DFT results

DFT (PBEsol) run on BaSrTiZrO6 (No. 216) finished: electron effective mass = 0.58 m_0
r2SCAN meta-GGA run on In3AlN4 (No. 8) finished: electron effective mass = 0.10 m_0
TPSS run on rock-salt strontium sulphide (No. 225), at a pressure of 1.5 GPa finished: electron effective mass = 0.40 m_0
PBE+SOC run on marcasite-type ruthenium diarsenide, uniaxial [010] strain of -1.5% finished: electron effective mass = 0.77 m_0
GFN1-xTB (tight binding) run on germanium carbide (GeC) (No. 194) (remark: doubtful: it relaxed to a cell whose proportions differ from the given one's by over 8%) finished: electron effective mass = 0.51 m_0
r2SCAN meta-GGA run on silicon carbide (SiC) (No. 156), ε_biax = -3% in the (10-10) plane finished: electron effective mass = 0.36 m_0; vs lab value: unstrained SiC (α, P63mc): electron mass 0.62 m_e (weighted average over directions)
DFT-LDA run on W4S5Se3 (No. 156), ε_biax = -1.5% in the (0001) plane finished: electron effective mass = 0.45 m_0
PBE+D3(BJ) run on In2Ga4P5As (No. 8) finished: electron effective mass = 0.11 m_0
GFN1-xTB (tight binding) run on WMoS3Se (P3m1), -3% uniaxial strain along [1-100] (remark: doubtful) finished: electron effective mass = 1.25 m_0
r2SCAN meta-GGA run on HfSnGe2O8 (No. 119) finished: electron effective mass = 0.30 m_0
DFT (PBEsol) run on Al3P2As (No. 156) finished: electron effective mass = 0.32 m_0
GFN1-xTB (tight binding) run on HfSi2N4 (No. 6), at a pressure of 10 GPa (remark: doubtful) finished: electron effective mass = 3.12 m_0
DFT-LDA run on GaAl2BAs4 (No. 8) finished: electron effective mass = 0.23 m_0
TPSS run on indium monosulfide (InS), atomically thin sheet, +0.75% in-plane uniaxial strain perpendicular to the shortest lattice vector finished: electron effective mass = 0.25 m_0
DFT (PBEsol) run on AlIn2GaS6 (No. 146) finished: electron effective mass = 0.11 m_0
DFT (PBE) run on Hf4SO7 (No. 1), uniaxial [010] strain of +1% (remark: doubtful) finished: electron effective mass = 1.61 m_0
r2SCAN meta-GGA run on HfWO5 (No. 31) finished: electron effective mass = 0.69 m_0
DFT (PBE) run on Al4P3N (No. 215) (remark: doubtful) finished: electron effective mass = 0.22 m_0
DFT (PBE) run on lutetium tantalate (LuTaO4) (No. 65) (remark: doubtful) finished: electron effective mass = 0.92 m_0
PW91 run on Bi2OSeCl2 (No. 115) finished: electron effective mass = 0.29 m_0
r2SCAN+D3(BJ) run on δ-gallium(II) selenide finished: electron effective mass = 0.14 m_0; vs lab value: GaSe (phase not stated): electron mass 0.5 m_e (in the basal plane, indirect-gap conduction band minimum)
DFT (PBE) run on Na2LaYO4 (No. 12), uniaxial [100] strain of -2% finished: electron effective mass = 0.45 m_0
DFT-LDA run on WMoSe2Te2 (No. 187), ε_biax = +0.5% in the (0001) plane finished: electron effective mass = 0.47 m_0
WC run on MgZn3O4 (No. 156) finished: electron effective mass = 0.21 m_0
DFT-LDA run on orthorhombic germanium monosulfide, uniaxial [001] strain of -2% finished: electron effective mass = 0.19 m_0
r2SCAN meta-GGA run on CSiO4 (P21) finished: electron effective mass = 0.55 m_0
r2SCAN+D3(BJ) run on AlGa3O6 (R3), +1.5% biaxial strain in the (0001) plane finished: electron effective mass = 0.27 m_0
DFT (PBEsol) run on BAl2P2As (No. 44) (remark: doubtful) finished: electron effective mass = 0.34 m_0
DFT (PBE) run on HfTi2SiO8 (C2/m), +1% biaxial strain in the (001) plane (remark: doubtful) finished: electron effective mass = 1.23 m_0
r2SCAN meta-GGA run on B2PN (No. 115) finished: electron effective mass = 0.30 m_0
DFT (PBE) run on macedonite (lead titanium oxide), uniaxial [110] strain of +0.8% (remark: doubtful) finished: electron effective mass = 0.82 m_0
r2SCAN meta-GGA run on Ga2PAs (No. 8), ε_biax = -1% in the (100) plane (remark: doubtful) finished: electron effective mass = 0.18 m_0